Simulation summary

When Ba5Ir6B6 [I4/mmm] is calculated with r2SCAN+rVV10, the heat of formation is -0.5 eV per atom. We ran HSE06 on MgZn4Se5 [Imm2] and found that its calculated energy gap is 2.3 eV. When NaGdCd10O8S4 [P1] is calculated with HSEsol, the mean atomic volume is 18 Å^3/atom. When Y3Hg2Ga4Ge2 [P-3m1] is calculated with r2SCAN, the net magnetic moment μ is 0.0 μB per atom. We ran r2SCAN+rVV10 on the (10-11) Ba7Bi2O12 surface [R32] and found that its γ_surf is 0.9 J/m^2. When SrAlTaO5 [C2/c] is calculated with HSE06, the ε_inf is 3.46, the min ω_opt(Γ) is 64 cm⁻¹ and the highest Γ-point phonon frequency including LO–TO splitting is 948 cm⁻¹. When Mo8Ge8Si7As [I4mm] is calculated with r2SCAN, the heat of formation is -0.2 eV per atom. We ran r2SCAN on the (110) Zr3Te surface [I-4] and found that its Ead of F using r²SCAN is -2.22 eV. We ran r2SCAN on the (010) Co4Sc3Cr2V3O16 surface [P21] and found that its γ_surf is 1.3 J/m^2. When Zr5BSb3 [P63/mcm] is calculated with r2SCAN, the heat of formation is -0.9 eV per atom. We ran r2SCAN on H at an interstitial site in Sc2HfN3 [Immm] and found that its interstitial hydrogen binding energy is -1.60 eV, its change in cell volume induced by one extra hydrogen atom is 3.4 Å³ and its M_tot(host cell + one H atom) − M_tot(host cell) is 0.00 Bohr magnetons. We ran r2SCAN on the (100) Mg2Ni3Pt surface [Cmcm] and found that its work function φ is 4.0 eV. When FeCo7Si16 [Fm-3m] is calculated with r2SCAN, the heat of formation is -0.4 eV per atom. We ran r2SCAN on CaBiMgO2(AsO4) [Pnma] and found that its calculated energy gap is 3.9 eV. When ScW2B3 [Cmcm] is calculated with r2SCAN, the mean atomic volume is 11 Å^3/atom. We ran r2SCAN on Y2Si3 [Cmcm] and found that its net magnetic moment μ is 0.0 μB per atom. We ran r2SCAN on the (110) VW2B4 surface [Immm] and found that its γ_surf is 2.4 J/m^2. We ran r2SCAN on the (20-1) face of Na12Nb4O15(O2) [Cm] and found that its γ_surf is 0.5 J/m^2. We ran HSE06 on Cu2GeO3 [Cc] and found that its calculated energy gap is 1.7 eV. When SrHfO3 (Pnma) is measured, the density is 7.6 g/cm³ (orthorhombic perovskite). When SrHfO3 [Pnma] is calculated with r2SCAN+rVV10, the volumetric mass density is 7.71 g/cm3, the formation energy ΔEcp relative to the most competing phases is -51 meV per atom and the cohesive energy Ec is 7.15 eV per atom. When H at an interstitial site in Na2Nb2MoO6 [C2221] is calculated with r2SCAN, against HSE06's band edges, the donor transition level below the conduction band minimum is 0.71 eV, the acceptor level position above Ev is 1.79 eV, the min(ET − EV, EC − ET) for the deepest defect level is 0.71 eV and the E_f(H_i⁺, EF = E_VBM) is 1.60 eV. When CaPbBi2Mn4Al2O16 [Pm] is calculated with r2SCAN+rVV10, the modulus of rigidity is 53 GPa and the Young's modulus of elasticity is 137 GPa. We ran HSE06 on NaNdMnWO6 [Pc] (remark: 4f moments left out) and found that its net magnetic moment μ is 0.0 μB per atom. When CoGe2O6 [P42/mnm] is calculated with r2SCAN, the net magnetic moment μ is 0.0 μB per atom.